O-site N with added H close to the a-HfO₂/a-In₃GaZn₂O₈ interface, 0.5 Å into the amorphous In3GaZn2O8 from interface 1
functional: HISS
remark: one site in one model; the passivant doesn't stay bonded at the defect; includes a wider rearrangement of the stack; the same calculation in HSE06 missed its lab check
(+6/0) charge transition level above the VBM of amorphous In₃GaZn₂O₈: 1.75 eV

N on O's site near the interface of amorphous Al2O3 on amorphous In3GaZn2O8, 0.1 Å into the amorphous In3GaZn2O8 from interface 1
functional: TASK
remark: one site in one model; a metastable level in HSE06; the glass itself may hold the carrier; includes a wider rearrangement of the stack; its depth differs with its charge; the same calculation in HSE06 missed its lab check
(+2/+1) charge transition level above the VBM of amorphous In₃GaZn₂O₈: 1.49 eV